Task: estimate the transition-state theory on rev-vdW-DF2//r2SCAN+rVV10 result for the reaction [C6H6N]H* + Hf(NMe2)4 → [C6H6N]Hf(NMe2)3* + HNMe2 (Hf(NMe2)4 = tetrakis(dimethylamido)hafnium) at a full inhibitor layer of aniline (bound by aniline → aniline*; 1.8 per nm²) on clean Pt(111) surface (surface cell area 1.67 nm², p = 10 Pa) (remark: not checked against measurements; with estimated vibrations).
Answer: log10 of the net rate per site in s⁻¹ at 150 °C, ignoring competing reactions -1.3, log10 of the net rate per site in s⁻¹ at 250 °C, ignoring competing reactions -2.2 and log10 of the net rate per site in s⁻¹ at 350 °C, ignoring competing reactions -2.8

Task: estimate the rev-vdW-DF2 result for MeOH adsorbed on Ir(111), with a quarter layer of O in fcc hollows (2×2) (molecular adsorption, coverage 0.98 nm⁻²).
Answer: shortest interfacial O-Ir bond, adsorbate O to substrate Ir 2.23 Å